Computed values

Task: estimate the GGA-PBEsol result for an O_N center (site 1 of 2) in γ-Nb₄N₃ in I4/mmm (16.7% O-doped).
Answer: density of states within about 0.4 eV of the Fermi level 0.373 states/eV per atom

Task: estimate the GGA-PBE result for the (010) surface plane of Mo₄Ag in Fmmm (4.4 Å thick).
Answer: surface energy 1.98 J/m²

Q: What does GGA-PBEsol give for the (110) surface plane of cubic strontium difluoride (4.1 Å thick)?
A: The ionization energy is 7.09 eV.
When SrF2 (Fm-3m) is measured, the ionisation energy is 10.96 eV (printed as work function, counted from valence band top).

Q: What does r2SCAN+D3(BJ) give for a sheet of SnSSe in C2/m (2 layers)?
A: The ionization energy is 6.48 eV.

Task: estimate the GGA-PBE result for the (101) surface plane of GdFe₂Sb₂ in I4/mmm (3.8 Å thick).
Answer: mean distance to the nearest neighbour 2.611 Å, distance between the film's outermost nuclei 2.784 Å and shortest distance between two atoms 2.377 Å

Task: estimate the GGA-PBE result for the (010) surface plane of Rh₂Cu₃Al₅ in Cm (8.2 Å thick).
Answer: surface energy 1.50 J/m²

Q: What does Stillinger-Weber (force field) give for CdHg₅Se₅S in Pm?
A: The shear modulus (Hill average) is 21.49 GPa, the Young's modulus (Hill average) is 56.92 GPa, the highest zone-centre vibration of the computed cell is 336.7 cm⁻¹ and the energy of mixing from CdHg5S6 and CdHg5Se6 in the Pm structure is 2.878 meV/atom.

Q: What does GGA-PBEsol give for a slab cut parallel to the (001) plane of InI (indium monoiodide) (t ≈ 12 Å, outermost In atoms replaced with Au)?
A: The mean distance to the nearest neighbour is 2.901 Å, the height between the outermost atoms is 10.03 Å and the distance from a replaced site to the nearest atom of the rest of the film is 2.707 Å.

Task: estimate the GGA-PBEsol result for the (0001) surface plane of WPb₂ in P6₂22 (5.0 Å thick).
Answer: work function 4.11 eV

Task: estimate the GGA-PBEsol result for a neutral V_N center (site 5 of 8) in ordered Si₁.₅Ge₁.₅N₄ in Pm (28-atom supercell) (remark: doubtful).
Answer: net spin moment of the cell 0.299 μB and largest spin moment on one atom 0.029 μB

Q: What does GGA-PBE give for a neutral Oᵢ center in ordered W₀.₅Mo₀.₅N in P6₃/mmc (32-atom supercell)?
A: The largest shift of a host atom is 0.318 Å.

Q: What does MACE-MPA-0 (machine-learned potential) give for a neutral Al vacancy in Zr2AlN in P63/mmc (32-atom cell, from the pure elements)?
A: The formation energy is 2.21 eV.

Task: estimate the PET-OMAD-S (machine-learned potential) result for the (11-20) surface of CaTlScN2 in R3m (5.1 Å film).
Answer: surface energy 1.39 J/m²

Task: estimate the GGA-PBE result for ZrN (zirconium(III) nitride) in Immm.
Answer: density of states within about 0.4 eV of the Fermi level 0.327 states/eV per atom

Task: estimate the GGA-PBEsol result for an isolated sheet of CdI2-type platinic oxide (thickness of 4 layers).
Answer: electron affinity 5.79 eV

Task: estimate the r2SCAN meta-GGA result for TiSi in Cmmm.
Answer: volume 14.4 Å³ per atom

Task: estimate the PET-OMat-S (machine-learned potential) result for La2Zn6Sn3 in P-62m.
Answer: elastic constant C44 30.97 GPa, highest zone-centre vibration of the computed cell 219.4 cm⁻¹, Poisson's ratio (Hill average) 0.294, longitudinal speed of sound in a polycrystal 3.790 km/s, transverse speed of sound in a polycrystal 2.046 km/s and elastic Debye temperature 241.0 K

Q: What does GGA-PBEsol give for a neutral Si_Mg center in LiNbO3-type magnesium metasilicate (40-atom supercell)?
A: The theoretical widest gap near the Fermi level is 2.994 eV and the theoretical gap between filled and empty levels is 2.338 eV.
In experiments on undoped MgSiO3 (enstatite, Pbca), the band gap is 8.8 eV (300 K, normal-incidence specular reflectance).

Task: estimate the PET-OMat-S (machine-learned potential) result for the (11-20) surface plane of Si₂CGe in P3m1 (3.5 Å thick).
Answer: surface energy 0.39 J/m²

Q: What does GGA-PBEsol give for the (100) surface plane of AgCoAl in I4mm (5.8 Å thick)?
A: The theoretical band gap is 0.00 eV.

Task: estimate the MS2 result for a neutral V_Ni center in CoNiB in Fmmm (biaxially strained by -2.4% in the (100) plane (tetragonal {001}), cell of 24 atoms).
Answer: density of states within about 0.4 eV of the Fermi level 0.626 states/eV per atom, spin polarisation near the Fermi level -23.39 %, net spin moment of the cell 9.204 μB and largest spin moment on one atom 1.177 μB

Q: What does PET-OMAD-S (machine-learned potential) give for a neutral Hg_Cd center in CdHg₃SeTe₃ in Pmm2 (relative to the pure elements, supercell of 32 atoms)?
A: The formation energy is 0.48 eV.

Q: What does MACE-MPA-0 (machine-learned potential) give for Zn₄SO₃ in P3m1 (remark: doubtful: the cell and its end members may not have kept one structure)?
A: The energy of mixing from ZnO and ZnS in the P63mc structure is 95.65 meV/atom.

Q: What does WC give for the (11-20) surface plane of AuNiPdSn in P3m1 (6.0 Å thick) (remark: doubtful)?
A: The density of states within about 0.2 eV of the Fermi level is 0.733 states/eV per atom.